First-principles data

bare WC(0001), ending in W, ordered monolayer of the carboxylic acid C9H18O2 (R-COOH → RCOO* + ½ H2, R = octyl) by rev-vdW-DF2 (remark: this kind of calculation missed its lab check; at one density or more, a carboxylate has bent over, and binds through its carbon too) → packing density with the lowest energy per molecule among 3.9, 4.55 and 5.47 5.47 molecules/nm²
bare Cu(110), ordered monolayer of the carboxylic acid C9H18O2 (R-COOH → RCOO* + ½ H2, R = octyl) by r2SCAN+rVV10 on rev-vdW-DF2 geometries (remark: this kind of calculation missed its lab check) → packing density with the lowest energy per molecule among 3.72, 4.46 and 5.58 4.46 molecules/nm²
bare Re(0001) substrate, ordered monolayer of the thiol C8H18S (R-SH → RS* + ½ H2, R = octyl) by optB88-vdW on rev-vdW-DF2 geometries (remark: this kind of calculation missed its lab check) → packing density with the lowest energy per molecule among 3.81, 4.36 and 5.08 3.81 molecules/nm²
bare Pt(111) substrate, ordered monolayer of the phosphonic acid C12H11O3P (R-PO(OH)2 → RPO3H* + ½ H2, R = biphenyl-4-yl) by BEEF-vdW on rev-vdW-DF2 geometries (remark: this kind of calculation missed its lab check; at one density or more, includes a rearrangement of the surface) → packing density with the lowest energy per molecule among 3.75, 4.28 and 5 3.75 molecules/nm²
bare Au(111), ordered monolayer of the carboxylic acid C7H5F9O2 (R-COOH → RCOO* + ½ H2, R = 1H,1H,2H,2H-perfluorohexyl) by rev-vdW-DF2 (remark: this kind of calculation missed its lab check; without the herringbone reconstruction) → packing density with the lowest energy per molecule among 2.29, 2.75 and 3.43 2.29 molecules/nm²
HfO₂(1̄11) (monoclinic, clean surface), ordered monolayer of the carboxylic acid C12H25NO2 (R-COOH → RCOO* + H*, R = 11-aminoundecyl, H* on a surface anion) by BEEF-vdW on rev-vdW-DF2 geometries (remark: this kind of calculation missed its lab check) → surface coverage giving the lowest energy per molecule, out of 2.29 and 4.58 2.29 molecules/nm²
clean AlN(101̄0) surface, ordered monolayer of C6H6O (R-OH → RO* + H*, R = phenyl, H* on a surface anion) by optB88-vdW on rev-vdW-DF2 geometries (remark: this kind of calculation missed its lab check) → packing density with the lowest energy per molecule among 2.59, 3.24 and 4.32 3.24 molecules/nm²
bare ZrN(100), ordered monolayer of the thiol C10H5F17S (R-SH → RS* + ½ H2, R = 1H,1H,2H,2H-perfluorodecyl) by optB88-vdW on rev-vdW-DF2 geometries (remark: this kind of calculation missed its lab check) → packing density with the lowest energy per molecule among 2.73, 3.18 and 3.82 2.73 molecules/nm²
bare (010) facet of the β polymorph of Ga₂O₃, ordered monolayer of the phosphonic acid C8H19O3P (R-PO(OH)2 → RPO3H* + H*, R = octyl, H* on a surface anion) by rev-vdW-DF2 (remark: this kind of calculation missed its lab check; at one density or more, protons moved, so the layer isn't quite the equation's product; at one density or more, includes a rearrangement of the surface) → packing density with the lowest energy per molecule among 1.46, 2.91 and 4.37 1.46 molecules/nm²
bare Ta(110), ordered monolayer of the sulfonic acid C6H6O3S (R-SO3H → RSO3* + ½ H2, R = phenyl) by rev-vdW-DF2 (remark: this kind of calculation missed its lab check; at one density or more, a packing with broken molecules is lower, so the layer may not last; at one density or more, a ring has leant over, and binds through its carbons) → packing density with the lowest energy per molecule among 3.72, 4.35 and 5.21 3.72 molecules/nm²
bare Ir(111), ordered monolayer of the thiol C10H5F17S (R-SH → RS* + ½ H2, R = 1H,1H,2H,2H-perfluorodecyl) by rev-vdW-DF2 (remark: this kind of calculation missed its lab check) → packing density with the lowest energy per molecule among 2.24, 2.62 and 3.14 2.62 molecules/nm²
clean TiC(100) surface, ordered monolayer of the thiol C8H18S (R-SH → RS* + ½ H2, R = octyl) by r2SCAN+rVV10 on rev-vdW-DF2 geometries (remark: this kind of calculation missed its lab check) → packing density with the lowest energy per molecule among 3.57, 4.29 and 5.36 3.57 molecules/nm²